{"formula": "Be atom dissolved interstitially in amorphous Si3N4", "case": "EF = E_CBM − Eg/2", "xc": "DD-PBE0 on r2SCAN geometries", "remark": "not checked against measurements; a learned potential made the glass; no lower charge was tried; the guest binds to a flaw of the glass in some cells", "energetically favoured charge state [e]": 0.00}
{"formula": "gas-phase dissociative electron attachment e⁻ + BCl2(NEt2) → BCl(NEt2) + Cl⁻", "xc": "CCSD(T)//ωB97X-D3(BJ)", "remark": "not checked against measurements", "thermochemical reaction threshold ΔE(0 K) [eV]": 1.63}
{"formula": "migration of Nb atoms through the bulk rhodium lattice", "xc": "PBEsol", "remark": "the same calculation in r2SCAN missed its lab check", "activation energy for migration of the Nb–vacancy pair on Rh sites [eV]": 2.09}
{"formula": "zinc blende GaSb", "case": "vanadium incorporated on the Ga sublattice, μ_tot(q = 0) = 2 μB, μ_tot(q = -1) = 3 μB", "xc": "DD-r2SCAN + one-dimensional multiphonon theory with HSE06 coupling", "remark": "other routes probably dominate; such values missed their lab check badly, and real capture can be far faster", "direct MPE hole capture cross section at 300 K (initial charge -1) [cm²]": 3.3e-20}
{"formula": "amorphous indium-gallium oxide (1:2 In:Ga)", "case": "O atom (bonded to 3 Ga; 3.98 Å from the defect) at an O vacancy holding two H (charge 0; as two H on metals; the missing O was bonded to 3 Ga; nearest metals Ga at 1.9 Å, Ga at 2.3 Å, Ga at 2.7 Å, Ga at 3.0 Å and Ga at 3.3 Å)", "xc": "HSE06 on r2SCAN geometries", "remark": "such values missed their lab check; a learned potential made the glass; includes a lasting rearrangement of the glass", "¹⁷O C_Q [MHz]": 4.93}
{"formula": "TaN(001)/a-Al2O3/TaN(001) MIM structure with 4.8 added oxygen atoms per nm²", "case": "N atom (bonded to 4 Ta at 2.06 to 2.38 Å and 1 La at 2.48 Å; bonded to the added La; in the electrode's outer plane) at La on Ta's site (0.8 Å outside the electrode's outer plane) in a stack", "xc": "PBEsol ΔSCF on r2SCAN geometries", "remark": "atoms' shifts narrowly missed their lab check; one small model of the interface; the stack has a lower, rebuilt form; includes a wider rearrangement of the stack; atoms move off their sites", "N 1s XPS peak position in binding energy (EF = 0, calibrated to one measured peak) [eV]": 397.24, "N 1s core-level shift (CLS) referenced to the mean binding energy within the electrode in the absence of the defect [eV]": -1.19, "N 1s initial-state shift with respect to the average binding energy in the electrode interior of the defect-free stack [eV]": -1.23, "N 1s CLS, final-state part (ref. electrode interior mean, no defect) [eV]": 0.04}
{"formula": "clean (111)-oriented copper surface", "case": "one impact of a neutral 75 eV Ar atom, θi = 0° from the normal, aim point 0.1 Å off the center of the widest top-layer gap, impact parameter b = 1.36 Å (top Cu) and 1.47 Å (top Cu), T_slab = 0 K, depth = 0 at the topmost host atom, positive downward", "xc": "r2SCAN molecular dynamics", "remark": "one trajectory, not a mean", "projectile kinetic energy at 22.7 fs [eV]": 40.63, "projectile kinetic energy at 27.3 fs [eV]": 41.30, "projectile kinetic energy at 48.4 fs [eV]": 2.59, "projectile kinetic energy at 137.6 fs [eV]": 1.36, "projectile kinetic energy at 243 fs [eV]": 3.57, "projectile kinetic energy at 303.9 fs [eV]": 3.84}
{"formula": "Al(111) with no preadsorbed species", "case": "band of the antisymmetric C-H stretch of CH3 bonded to N (mixed with the symmetric C-H stretch of CH3 bonded to N; the lower in wavenumber of 2 such; 6 modes per cell) at the reacting site after the step Hf(NMe2)4 → Hf(NMe2)3* + NMe2*, supercell cross-section 1.1 nm²", "xc": "rev-vdW-DF2", "remark": "such values missed their lab check in r2SCAN+rVV10; the product may have lower forms", "harmonic vibrational frequency (intensity-weighted average) [1/cm]": 2885}
{"formula": "wurtzite GaN", "sg": "P6_3mc", "case": "B incorporated on the Ga sublattice next to Fe incorporated on the Ga sublattice, lowest-energy structure taken separately for each charge", "xc": "DD-r2SCAN", "remark": "not checked against measurements", "(0/−) acceptor level above the valence band [eV]": 2.96, "pressure coefficient of the (0/-1) transition level relative to the valence band maximum [meV/GPa]": 12, "d[EC − ε(0/-1)]/dP [meV/GPa]": 26}
{"formula": "hydroxylated wurtzite ZnO(0001) with a bridging OH density of 5.6 × 10¹⁴ cm⁻²", "case": "O atom (in C2H7O3Sn; bonded to C and Sn) of the adsorbed product of the step O-Sn(OMe)3* + H2O → O-Sn(OH)(OMe)2* + MeOH (earlier: Sn(OMe)4 monomer binds at O-H and loses OMe as MeOH), adsorbed at a surface density of 0.92 × 10¹⁴ per cm²", "xc": "HSE06 ΔSCF on r2SCAN+rVV10 geometries", "remark": "not checked against measurements; the slab has an unscreened polarization field; the product may have lower forms", "core-level O 1s binding-energy shift (relative to O bonded to C and Sn in gaseous Sn(OMe)4) [eV]": -3.16}
{"formula": "the reaction Al(C2H5)3* → Al(C2H5)2* + C2H5* on Al-terminated Al3Ti(110) precovered with 17.1 Al per nm²", "case": "1.4 nm² cell", "xc": "r2SCAN+rVV10//rev-vdW-DF2", "remark": "the same calculation in rev-vdW-DF2 missed its lab check on clean surfaces' barriers; the surface itself rearranges", "reaction barrier measured from the adsorbed reactant [eV]": 0.32, "TS energy vs. gas-phase reactant [eV]": -0.62}
{"formula": "rhombohedral AlLaO3", "case": "vanadium incorporated on the Al sublattice", "xc": "r2SCAN with HSE06 band edges", "remark": "this method missed its lab check", "highest stable charge state [e]": 2, "lowest stable charge state [e]": -1}
{"formula": "the reaction MoO2(acac)2* → MoO2(acac)* + acac* on Mo(110) precovered with 11.4 Si per nm²", "case": "1.75 nm² cell, acac: acetylacetonate", "xc": "RPBE//rev-vdW-DF2", "remark": "the barrier may be too high, as the path starts above the reactants' lowest state; DFT didn't follow the whole path", "reaction barrier measured from the adsorbed reactant [eV]": 1.80, "TS energy vs. gas-phase reactant [eV]": 0.18}
{"formula": "amorphous oxide with a metal composition of In:Ga:Zn = 1:2:1", "case": "Ga atom (neighbours O at 1.87, 1.88, 1.90 and 2.02 Å; nearest metal Zn at 2.83 Å; 1.85 Å from the defect) at an O vacancy with one H 3.7 Å away (charge 0; as H on metal; the missing O was bonded to 1 In and 2 Ga; the metals nearest to the vacant site are In at 1.7 Å, Ga at 1.8 Å, In at 2.7 Å, Ga at 2.8 Å and Ga at 3.2 Å)", "xc": "LAK on r2SCAN geometries", "remark": "a learned potential made the glass; it may ionize in a larger cell; this form is never the stable one in HSE06", "s-channel spin population in the atom's projector augmented-wave sphere [electrons]": 0.045, "on-site p spin magnetisation within the PAW radius [electrons]": 0.041, "net spin of d character in the atom's projector augmented-wave sphere [electrons]": 0.011}
{"formula": "Si3N4-on-silicon system with (001) substrate orientation", "case": "Si atom (bonded to 4 Si at 2.32 to 2.37 Å; 3.2 Å from the defect's centre; 7.9 Å into the Si from the other interface) at interstitial H (charge +1; 8.3 Å into the Si from the interface) in a stack", "xc": "PBEsol ΔSCF on HSE06 geometries", "remark": "atoms' shifts narrowly missed their lab check; one small model of the interface; the frozen core made Si's shifts 12% too large in test molecules", "Si 2p core-level shift relative to the mean binding energy inside defect-free Si [eV]": 0.34, "Si 2p ΔBE (initial-state part, ref. mean BE inside the Si without the defect) [eV]": 0.33, "total minus initial-state Si 2p binding energy shift, both relative to the interior average of the defect-free Si [eV]": 0.01}
{"formula": "amorphous oxide with a metal composition of In:Ga:Zn = 1:3:6", "case": "O atom (bonded to 1 In, 1 Ga and 1 Zn; 3.20 Å from the defect) at interstitial H (charge +1; as a hydroxyl; nearest metals Ga at 2.5 Å, Zn at 2.6 Å, In at 3.0 Å, Zn at 3.0 Å and Zn at 3.1 Å)", "xc": "r²SCAN", "remark": "not checked against measurements; a learned potential made the glass; without the cell's charged background, about 0.2 eV higher per unit of positive charge; with the core hole its sign may differ", "initial-state contribution to the O 1s binding energy shift from the average over O atoms in the defect-free film [eV]": 0.04, "change in the atom's initial-state O 1s binding energy on introducing the defect [eV]": 0.13}
{"formula": "hydrogen-terminated silicon (100)-(2×1) with one hydrogen atom at each end of every dimer", "case": "band of the C-C stretch of CH bonded to two C and Ru (mixed with the bend of CH bonded to two C and Ru; C-C stretch of CH2 bonded to two C; the highest in wavenumber of 3 such; one mode per cell) at the reacting site after the step Si-H* + Ru(EtCp)(dmpd) → Si-Ru(EtCp)* + Hdmpd (dmpd = 2,4-dimethylpentadienyl), supercell cross-section 1.2 nm²", "xc": "PBEsol", "remark": "not checked against measurements; the product may have lower forms; rough, from few k-points", "IR intensity per cell summed over both in-plane directions [km/mol]": 20}
{"formula": "the gas-phase reaction Si(CH3)2(N(CH3)2)2 + Si(OH)3(Si(OH)3) → Si(CH3)2(N(CH3)2)(Si(OH)3) + Si(OH)3(N(CH3)2)", "case": "second reactant: a molecular model of an oxygen vacancy, which is an Si-Si bond; surface modeled: silica", "xc": "ωB97M-V//ωB97X-D3(BJ)", "remark": "not checked against measurements", "reaction enthalpy ΔHr (298 K) [kJ mol⁻¹]": -6.7, "ΔG of reaction at 100 °C and 1 bar [kJ mol⁻¹]": -10.9, "ΔG of reaction at 200 °C and 1 bar [kJ mol⁻¹]": -12.1, "ΔG of reaction at 300 °C and 1 bar [kJ mol⁻¹]": -13.3, "ΔG of reaction at 400 °C and 1 bar [kJ mol⁻¹]": -14.6}
{"formula": "C", "sg": "Fd-3m", "case": "substitutional O atom next to a substitutional Sn atom, charge -1, C1 symmetry, local vibrational mode: the only one, mainly a stretch of C-O", "xc": "r²SCAN", "harm. freq. [1/cm]": 1505, "harmonic LVM frequency with the defect's ¹⁶O replaced by ¹⁸O [1/cm]": 1472, "harmonic wavenumber for ¹²C → ¹³C isotopic substitution at a site 1.29 Å from the O atom of the defect [1/cm]": 1477}
{"formula": "fluorinated (-111) surface of monoclinic ZrO2 with 18.0 F atoms per nm²", "case": "reaction Zr(CH3CN)* + 4 F* → Zr vacancy + ZrF4(CH3CN)(g) at a top Zr atom (originally bonded to 6 F; already out on the surface, 6.4 Å from its lattice site), reconstructed surface, 1.33 nm² cell", "xc": "rev-vdW-DF2//r2SCAN+rVV10", "remark": "not checked against measurements; includes a rearrangement of the surface; the surface has many rebuilt forms, and lower ones may exist; the surface is metastable, as it has a lower form", "E_des(etch product) [eV]": 2.55}
{"formula": "Sr-site-substituted SrTiO3 in the perovskite structure (4 Ba per 8 f.u.)", "case": "one quasi-random cell, (110) film clamped to the lattice of SrRuO3, space group Ama2, pseudocubic axes a ≤ b, single domain at 0 K and fixed strain", "xc": "r2SCAN+rVV10 with PBEsol's Born charges and ε∞", "remark": "this method missed its lab check; functionals give different space groups; for one orientation of the dopants; seems to include a switch that may be irreversible; the cell is polar, so this may be a frozen ferroelectric's response; r2SCAN+rVV10 missed a lab check of how strain shifts anatase's soft mode; omits the quantum motion that keeps real SrTiO3 non-polar", "out-of-plane ΔP at 1 MV/cm (softer polarity) [μC/cm2]": 56.61, "out-of-plane Wst at 1 MV/cm (softer field polarity) [J/cm³]": 2.37}
{"formula": "polar orthorhombic (Pca21) Hf0.25Zr0.75O2 with Sc on 12.5% of the cation sites and compensating vacancies on 3.12% of the O sites", "case": "stress-free, one quasi-random Zr21Hf7Sc4O62 cell", "xc": "r2SCAN+rVV10", "Sc effective coordination number": 6.2, "d_mean(Sc), bond length [angstrom]": 2.135, "Zr effective coordination number": 6.6, "d_mean(Zr), bond length [angstrom]": 2.139, "Hf effective coordination number": 6.5, "d_mean(Hf), bond length [angstrom]": 2.124}
{"formula": "Ru-site Au in amorphous Ru50Ti50", "case": "averaged over sites", "xc": "PBEsol on r2SCAN geometries", "remark": "not checked against measurements; a learned potential made the glass; some hops differ from the host atom's; sites were chosen for an easy hop of the host's atom", "impurity–vacancy binding energy with a neighboring V_Ru (positive values mean attraction) [eV]": 0.17}
{"formula": "Si-O bond scission in Si(OSiH3)(CH3)2-OSiH3 (low-k OSG cluster model) by aqueous HF in the presence of HCl", "case": "extra explicit H2O: 3, etchant: 1 M and preassociated, path: direct, adduct-free, not the lowest found", "xc": "ωB97M-V/C-PCM//B3LYP-D4", "remark": "this method missed its lab check", "activation free energy at 25 °C (largest rise from the reactants or any earlier minimum) [kJ mol⁻¹]": 83.5}